When an ordered Si0.5Sn0.5(001) slab [I213] (film thickness: 14.3 Å, termination: H) is calculated with r2SCAN, the density of states within about 0.2 eV of the Fermi level is 0.156 states/eV per atom and the surface energy relative to the bulk and H2 molecules is 0.006 J/m².

When an antimony dopant on a zirconium site in zircon (ZrSiO4) (1 out of 8) is calculated with rVV10+U, the net spin moment of the cell is 0.999 μB and the largest spin moment on one atom is 0.315 μB.

We ran MS2 on a cadmium dopant on a gold site (next to 7 Al) in CoAu3Al6 [P3m1] (1 out of 12) (remark: doubtful: it includes the strain energy of another functional's geometry) and found that its substitution energy is 2.05 eV.

We ran r²SCAN+D3(BJ) on an antimony dopant on a selenium site (site 1 of 4) in ordered In0.75Ga0.25Se [P-6m2] (1 out of 24) and found that its lattice constant a is 3.975 Å, its lattice constant c is 33.31 Å, its mean distance from the doped site to its 3 nearest neighbours is 2.614 Å and its change in volume per atom is 0.556 %.

When a neutral germanium vacancy (5-fold site) in Ca2Cu4AlGe3 [P-4m2] (30-atom simulation cell) is calculated with PBEsol, the density of states within about 0.4 eV of the Fermi level is 0.406 states/eV per atom.

When a MoRuGe(11-20) slab [P-6m2] (film 4.2 angstroms in thickness) is calculated with rev-vdW-DF2 (remark: doubtful: it includes the strain energy of another functional's geometry), the surface energy is 2.19 J/m2.

We ran r2SCAN on a Ba2Sr6Ca(100) slab [C2/m] (film 12.5 angstroms in thickness) and found that its mean distance to the nearest neighbour is 4.191 Å, its distance between the film's outermost nuclei is 11.03 Å and its shortest distance between two atoms is 4.099 Å.

We ran PET-OMat-S (machine-learned potential) on a neutral yttrium vacancy (13-fold site) in Y8Ru [P-62m] (27-atom supercell, Y-rich conditions) and found that its defect formation energy is 1.53 eV.

When Te substituting for Cl (site 2 of 2) in Fr2TaOCl5 [I4mm] (1 in 20) is calculated with HSE06, the theoretical widest gap near the Fermi level is 1.745 eV, the theoretical gap between filled and empty levels is 1.745 eV, the net spin moment of the cell is 1 μB and the largest spin moment on one atom is 0.535 μB.

When F substituting for O (3-fold site) in EuTaO4 [C2/c] (1 in 16) is calculated with HSE06, the substitution energy is -0.70 eV.

We ran r2SCAN on a LaNiSb(11-20) slab [P63/mmc] (film 4.4 angstroms in thickness) and found that its ionization energy is 3.82 eV.

We ran HSE06 on a Sc2Ag2C(11-20) slab [R-3m] (film 9.7 angstroms in thickness) (remark: doubtful: it includes the strain energy of another functional's geometry) and found that its surface energy is 1.37 J/m2.

When a ScRu4Sn6(001) slab [I-42m] (film 4.9 angstroms in thickness) is calculated with r2SCAN, the surface energy is 1.49 J/m2.

When W2B3 [Imm2] is calculated with r2SCAN, the density of states within about 0.4 eV of the Fermi level is 0.257 states/eV per atom.

When Ni6Ge2Si [P-62m] is calculated with HSE12s, the theoretical band gap is 0.00 eV.

When a bromine dopant on a selenium site (site 7 of 10) in ZrSnPt3Se10 [P3m1] (1 out of 30) is calculated with r²SCAN+rVV10, the substitution energy is 0.42 eV.